First-principles data

[TASK] missing O atom near the SiO₂-on-Si₃N₄ interface, z = 0.2 Å into a-Si₃N₄ (z = 0 at interface 1), bonding neighbors: 2 Si (remark: one site in one model; one charge is only metastable; the defect moves or rebonds away from this site; the same calculation in HSE06 missed its lab check): (+1/0) charge transition level above the a-Si₃N₄ VBM = -1.13 eV